Calculated properties

[PBEsol on rescaled r²SCAN geometries] excess nitrogen atom in a-W2C, one cell, TS of the lowest-barrier percolation pathway, neighbors C–1.84 Å, W–2.05/2.07/2.11/2.13/2.59 Å, ZPE neglected (remark: not checked against measurements; for H in metallic glasses such barriers are mostly above the measured ones; a learned potential made the glass): activation energy of permeation (per atom, from N2 gas) = 1.10 eV, activation energy of diffusion = 2.52 eV